DFT results

We ran r2SCAN on ThIrSi (P63/mmc) (substrate: sapphire(0001)) and found that its strain at the best simple match to sapphire(0001) is 13.4 %, its strain at the best match to sapphire(0001) that keeps its symmetry is 1.8 %, its strain at the best simple match to sapphire(0001) that keeps its symmetry is 13.4 % and its smallest cell that fits sapphire(0001) within 2% is 59 Å².